Crystal  Space group  System  Theory  Theoretical electronic band gap [eV]  experimental value
AlB2-type TaB₂  -  (11-20)-oriented surface, thickness t = 6.2 Å  BLYP  0.00  bulk TaB2 (P6/mmm): band gap = 0 eV (metallic, no gap)
NiPt  P3m1, #156  (11-20)-oriented surface, thickness t = 8.0 Å  DFT-HSE06  0.00  bulk Pt0.5Ni0.5 (alloy, disordered fcc, Fm-3m): band gap = 0 eV (a metal, no gap)